Computed values

When the Al-vacancy pair (AlHf–VO) in HfO$_{2}$ in Pca2$_{1}$ (charge 0, spin 1/2, on the O site with 4 Hf at a mean 2.18 Å, about C1 symmetry, nucleus: Hf with 6 O at 2.03 to 2.25 Å, 3.42 Å from the atom with the most spin) is calculated with HSE06 (remark: hardly checked against measurements for such a metal; the electron may be partly the host's own; the orbital term is left out, and may be large; the isotropic part lacks core polarization), the ¹⁷⁷Hf HFC principal value A$_{ii}$ (lowest in magnitude) is 14.9 MHz, the principal component of A(¹⁷⁷Hf) with the second-largest magnitude is 18.0 MHz and the hafnium-177 hyperfine interaction tensor eigenvalue farthest from zero is 37.7 MHz.